Computed values

| Compound | Symmetry | Case | Theory | Remark | Result |
|---|---|---|---|---|---|
| CoSi2 (cobalt silicide) | Fm-3m, No. 225 | vacancy-mediated migration of Ga, on the Si sublattice, in a pair with one Si vacancy | r²SCAN | not checked against measurements; a structure wasn't relaxed in its final electronic state | vacancy–solute binding energy, positive for attraction 0.09 eV |
| gas-phase dissociative ionization e⁻ + Hf(NMe2)(OEt) → Hf(NMe2)⁺ + OEt + 2 e⁻ | - | - | CCSD(T)//ωB97X-D3(BJ) | not checked against measurements; spin-contaminated; a structure keeps a stray imaginary mode | reaction threshold energy from thermochemistry at 0 K 11.22 eV |
| amorphous indium-gallium oxide (1:5 In:Ga) | - | Ga atom (neighbours O at 1.85, 1.85 and 1.85 Å; nearest metal Ga at 2.78 Å; 1.99 Å from the defect) with the most spin in its sphere at an O vacancy (charge +1; the missing O was bonded to 3 Ga; nearest metals Ga at 1.9 Å, Ga at 2.0 Å, Ga at 2.4 Å, Ga at 2.9 Å and In at 3.7 Å) | r²SCAN | a learned potential made the glass; this form is never the stable one in HSE06 | s-orbital spin population in the atom's PAW sphere 0.068 electrons; p-projected spin density integrated over the atomic PAW sphere 0.085 electrons; d component of the site-projected spin magnetisation (PAW sphere) 0.008 electrons |
| θ-Al2O3 | C2/m, No. 12 | Al-site Hf adjacent to Al-site Si (Hf_Al–Si_Al), charge -1, spin 1/2, on the Al site with 4 O at a mean 1.77 Å and the Al site with 6 O at a mean 1.93 Å, about Cs symmetry, nucleus: O with 3 Al at 1.78 to 1.82 Å, 3.31 Å from the atom with the most spin | HSE06 | - | isotropic part of the ¹⁷O hyperfine tensor -106 MHz; ¹⁷O anisotropic HFCC A_aniso (A∥ = A_iso + 2A_aniso) -10.6 MHz; oxygen-17 quadrupole coupling constant (QCC) 3.45 MHz; EFG asymmetry parameter η 0.20; atomic spin population (Voronoi partitioning) 0.083 electrons; s-orbital spin population in the atom's PAW sphere 0.011 electrons |
| amorphous In-Ga-Zn-O (In:Ga:Zn = 3:1:1) | - | O atom (neighbours In at 2.15 Å (which has 5 O), In at 2.17 Å (5 O), In at 2.27 Å (6 O), In at 2.38 Å (6 O); 2.65 Å from the defect) at an O vacancy (charge +2; the missing O was bonded to 4 In; nearest metals In at 2.2 Å, In at 2.4 Å, In at 2.5 Å, In at 2.8 Å and Zn at 3.3 Å), 1 eV line broadening, absolute energy scale set by the measured peak of ZnO | LAK with a full core hole on r²SCAN geometries | such values missed their lab check; a learned potential made the glass; includes a lasting rearrangement of the glass | O K-edge absorption threshold (taken at a cross-section of 0.25 Mb) 531.40 eV; O K-edge XAS centroid (528–548 eV) 537.79 eV; O K-edge XAS peak position (1st of 3 peaks) 534.0 eV; energy of the 2nd of 3 maxima in the oxygen K-edge X-ray absorption spectrum 536.9 eV; photon energy at the 3rd of 3 O K-edge absorption maxima 538.7 eV |
| reaction Ti(N(CH3)2)2Cl2* → Ti(N(CH3)2)2Cl* + Cl* on Si-terminated C49-TiSi2(021) (axes a < c < b) | - | - | harmonic transition-state theory on RPBE//rev-vdW-DF2 | no saddle, as the path falls straight to the products; the reactant is unbound in this method, so this means little | 200 °C forward rate constant, log10(k/s⁻¹) 9.3; 300 °C forward rate constant, log10(k/s⁻¹) 9.8; 400 °C forward rate constant, log10(k/s⁻¹) 10.2 |
| amorphous In-Ga oxide (In:Ga = 1:1) | - | O atom (bonded to 3 In at 2.15 to 2.29 Å), defect-free, quenched sample 8 | r²SCAN with semicore states | such values missed their lab check; a learned potential made the glass | C_Q(¹⁷O) 3.57 MHz |
| gas-phase dissociative electron attachment e⁻ + LaH(NEtMe)2 → La(NEtMe)2⁻ + H | - | - | ωB97M-V//ωB97X-D3(BJ) | not checked against measurements | reaction threshold energy from thermochemistry at 0 K 2.44 eV |
| reaction Al(Me-amd)Cl* → AlCl* + Me-amd* on Al-terminated Ni2Al3(10-11) | - | Me-amd: N,N'-dimethylacetamidinate | rev-vdW-DF2 | - | r(Al···N) of the scissile bond in the transition structure 2.65 angstrom; ν_imag of the transition state (magnitude, slab frozen) 101 cm⁻¹; Bader charge on the adsorbate in the transition state (net) -1.40 e; ZPE(TS) − ZPE(reactant state) 0.01 eV |
| InAs(001)-β2(2×4), clean | - | reaction Sb(CH3)3(g) → Sb(CH3)2* + CH3* (dissociative adsorption) at the two atoms of one dimer (bare As and bare As), top-dimer site, 2.96 nm² simulation cell | rev-vdW-DF2//r²SCAN+rVV10 | not checked against measurements | reaction energy relative to the separated reactants, product at the best site found -0.42 eV |
| reaction Mo(PhEt)2* → Mo(cyclo[C(CHCH3)CHCHCHCHCH])(PhEt)* + H* on Mo(110) precovered with 9.1 CO per nm² | - | 1.75 nm² cell, PhEt: ethylbenzene | harmonic transition-state theory on RPBE//rev-vdW-DF2 | any barrier to entering the layer is left out; may be too fast, as any rise to the separated fragments isn't counted | log10 of the probability of reaction per impinging gas molecule at 300 °C, provided the layer does not block it -28.1 |
| reconstructed, initially unterminated m-HfO2(001) with 2 Cl substituting for each O (0.9 per nm²) | - | recoil ejection of Cl from the surface, outermost Cl atom with 1 Cl-Hf bond to the surface, 6.837 eV recoil along the outward surface normal, 1.06 nm² cell, 0 K, single trajectory | r²SCAN molecular dynamics | the fragment may still share charge with the slab where its flight was stopped | outward normal displacement of Cl at t = 82.98 fs 3.50 angstrom |
| cleavage of the Si–Si bond in the Si cluster model Si(SiH3)2(OH)-SiH3 by NH3 in water | - | extra explicit waters: 3, etchant: 1 M, mechanism: associative | ωB97M-V/SMD//B3LYP-D4 | this method missed its lab check; rough, as its top isn't a saddle | ΔG‡ at 25 °C (maximum rise in G from the reactants or any prior minimum) 117.1 kJ mol⁻¹; log10 of the reaction rate per bond in 1/s from the Eyring equation at 25 °C with 1 M etchant -7.7; Eyring log(k2/M⁻¹ s⁻¹) per bond at 25 °C and infinite dilution -7.7 |
| zinc-blende AlAs | F-43m | C on As's site next to interstitial H, charge 0, C3v symmetry, local vibrational mode: the 9th highest of 9, 2-fold degenerate, in a phonon gap | r²SCAN | its lab check passed, but had no case like this | harmonic frequency shift on replacing the defect's hydrogen with deuterium -3.6 cm⁻¹; ratio of harmonic wavenumbers before and after replacing the H atom in the defect with deuterium 1.015; harmonic isotopic shift Δν relative to ¹²C on ¹³C labeling of the defect's C atom -1.1 cm⁻¹ |
| bare NiAl(110) | - | ordered monolayer of the carboxylic acid C7HF5O2 (R-COOH → RCOO* + ½ H2, R = pentafluorophenyl), 4.33 molecules per nm², 2 per cell | rev-vdW-DF2 | not checked against measurements | per-molecule reaction energy ΔEr (from the uncoated surface and gaseous reactant, ΔEr < 0 favorable) -1.93 eV; area-normalized reaction energy with respect to the uncoated substrate and the vapor (negative values favorable) -8.3 eV/nm²; work function of the surface without the monolayer 4.89 eV |
| surface-bound cyclo-C(CH3)(SiCl2)CHCHCHCH on Si-terminated, (210)-oriented HfSi (unit cell with b < c < a) | - | - | rev-vdW-DF2 | - | shortest adsorbate-to-substrate Si–Hf bond distance 2.69 angstrom; shortest bond from adsorbate Si to surface Si 2.80 angstrom; shortest adsorbate-to-substrate Cl–Hf bond distance 2.60 angstrom; shortest adsorbate-to-substrate C–Hf bond distance 2.45 angstrom; shortest adsorbate-to-substrate C–Si bond distance 1.96 angstrom; largest C-C bond length inside the adsorbate 1.55 angstrom |